First-principles data

When a (11-20) slab of GaInNAs (space group R3m, rhombohedral) (7.4 Å slab) is calculated with r2SCAN+D3(BJ), the electron affinity is 4.51 eV.

When a sheet of GeAsSe (space group Pnna, orthorhombic) (1 layer thick) is calculated with r2SCAN meta-GGA, the electron affinity is 3.67 eV.

We ran r2SCAN meta-GGA on a (11-20) slab of alpha-AlNaO2 (space group R-3m, rhombohedral) (5.7 Å slab) and found that its electron affinity is 1.47 eV.

When a (11-20) slab of Sn2STe (space group R-3m, rhombohedral) (8.5 Å slab) is calculated with optB88-vdW, the electron affinity is 3.92 eV.

When a (11-20) slab of ZnHgSSe (space group R3m, rhombohedral) (6.1 Å slab) is calculated with DFT (PBE), the electron affinity is 4.32 eV.

When a (11-20) slab of HgSiN2 (space group P3m1, trigonal) (9.4 Å slab) is calculated with DFT-LDA (remark: doubtful: the cells may differ in a second way, such as a distortion that only some of them made, so their differences needn't come from the stated change), the electron affinity is 4.20 eV.

We ran PBE+D3(BJ) on a (1 0 0) slab of In5P3As2 (space group I-4m2, tetragonal) (4.2 Å slab) and found that its electron affinity is 3.65 eV.

We ran DFT (PBEsol) on a neutral S vacancy (site 2 of 3) in a sheet of Sn3SiS8 (24-atom cell) (remark: doubtful) and found that its electron affinity is 5.26 eV.

In the lab, the (110) surface of GaSb (F-43m) shows an electron affinity of 4.06 eV (single crystal, (110) face, photoelectric threshold minus gap). We ran HSE06@PBE on a (1 1 0) slab of zinc-blende GaSb (space group F-43m, cubic) (12.8 Å slab) and found that its electron affinity is 3.76 eV.

When a sheet of InGaSSe (space group R3m) (2 layers) is calculated with PBE0@PBE (remark: doubtful), the electron affinity is 4.08 eV.

When the (010) surface of GaNbO4 (space group Cmmm) (10.0 Å film) is calculated with r2SCAN meta-GGA, the electron affinity is 5.39 eV.

When a (11-20) slab of Sn2SSe (space group R-3m, rhombohedral) (4.2 Å slab) is calculated with r2SCAN meta-GGA, the electron affinity is 3.54 eV.

We ran HSE06@PBE on a (0 1 0) slab of GaInN2 (space group Pmc2_1, orthorhombic) (5.9 Å slab) and found that its electron affinity is 4.27 eV.

When a sheet of CdCl2 is calculated with HSE06 hybrid DFT, the electron affinity is 3.73 eV.

When a (11-20) slab of R8 Ge (7.5 Å slab, dangling bonds saturated with H) is calculated with r2SCAN meta-GGA, the electron affinity is 3.60 eV.

We ran HSE06@PBE on the (11-20) surface of CuPt-ordered Ga2PAs (space group R3m) (4.0 Å film) and found that its electron affinity is 3.40 eV.